{"compound": "AgP2", "space_group": "P21/c", "system": "+2% biaxial strain in the (100) plane", "method": "r2SCAN meta-GGA", "largest P–ligand distance in the first coordination shell [angstrom]": 2.721, "out-of-plane strain normal to (100) [%]": -1.379}
{"compound": "Sr4NiPtCu2P4", "space_group": "#44", "system": "-2% biaxial strain in the (001) plane", "method": "r2SCAN meta-GGA", "largest P–ligand distance in the first coordination shell [angstrom]": 2.459, "out-of-plane strain normal to (001) [%]": 1.290}
{"compound": "InAl3P2As2", "space_group": "Amm2", "system": "+3.6% uniaxial strain along [100]", "method": "r2SCAN meta-GGA", "largest P–ligand distance in the first coordination shell [angstrom]": 2.542, "mean transverse strain ε_trans [%]": -0.926}
{"compound": "ordered Ta0.5Nb0.5As0.5P0.5", "space_group": "#7", "system": "+0.5% biaxial strain in the (010) plane", "method": "r2SCAN meta-GGA", "largest P–ligand distance in the first coordination shell [angstrom]": 2.617, "out-of-plane strain normal to (010) [%]": -0.212}
{"compound": "AlBP2", "space_group": "#31", "system": "+1.6% uniaxial strain along [001]", "method": "r2SCAN meta-GGA", "largest P–ligand distance in the first coordination shell [angstrom]": 2.092, "mean transverse strain ε_trans [%]": -0.198}
{"compound": "In2Al2NP3", "space_group": "#25", "system": "+1.5% uniaxial strain along [010]", "method": "HSE06 hybrid DFT", "largest P–ligand distance in the first coordination shell [angstrom]": 2.521, "mean transverse strain ε_trans [%]": -0.417}
{"compound": "La6As3P", "space_group": "Cm", "system": "+1.5% uniaxial strain along [100]", "method": "r2SCAN meta-GGA", "largest P–ligand distance in the first coordination shell [angstrom]": 3.054}
{"compound": "Ga4NP2As", "space_group": "Cm", "system": "+2.4% biaxial strain in the (001) plane", "method": "r2SCAN meta-GGA", "largest P–ligand distance in the first coordination shell [angstrom]": 2.420, "out-of-plane strain normal to (001) [%]": -1.773}